Computed values

DFT-LDA gives Mg2Zn2Se3Te (P3m1, #156) (remark: doubtful: it includes the strain energy of another functional's geometry) a ΔHf of -0.8 eV/atom.
r2SCAN+D3(BJ)-ATM predicts that PTaBr8 (P2/m) has a ΔHf of -0.8 eV/atom.
DFT-LDA gives In4Al2N3As3 (Cm, #8) a ΔHf of -0.2 eV/atom.
optB88-vdW gives HfZr2TiN4 (Cccm, #66) (remark: doubtful: it includes the strain energy of another functional's geometry) a ΔHf of -1.9 eV/atom.